First-principles data

DFT (LDA) run on NiPdSi2 (space group P21) finished: density of states within about 0.2 eV of the Fermi energy = 0.301 states/eV per atom
DFT (PBE) run on ordered CdSe0.5Te0.5 (space group P3m1), neutral V(Te), supercell size: 36 atoms finished: average outward displacement of the defect's nearest neighbors = -0.340 Å, maximum host-atom displacement = 0.772 Å
DFT (PBE) run on ilmenite-type ZnGeO3 (space group R-3), neutral Ge vacancy, 40-atom cell finished: net spin magnetic moment per cell = 4 Bohr magnetons, highest spin magnetic moment among all atomic sites = 0.428 Bohr magnetons
DFT (PBEsol) run on CaGaGe (space group P63/mmc), Al substituting for Ge, 1 in 12 finished: substitutional energy = 0.64 eV
DFT (LDA) run on MoSi2-type FeAl2 (space group I4/mmm), (110) surface, 8.4 Å film (remark: doubtful: it includes the strain energy of another functional's geometry) finished: specific surface energy = 2.20 J/m2
DFT (PBEsol) run on AlGa2P2As (space group P3m1), Te(As), site fraction 1/4 (remark: doubtful) finished: substitutional energy = 1.12 eV
PBE0@PBE run on alpha-Ga2O3 (space group R-3c), (0001) surface, 6.8 Å film finished: calculated E_g = 5.23 eV [observed: bulk Ga2O3 (α, corundum, R-3c): band gap = 5.1 eV]
DFT (PBE) run on GeSi5 (space group P3m1), (11-20) surface, 3.9 Å film, hydrogen-capped finished: calculated E_g = 2.13 eV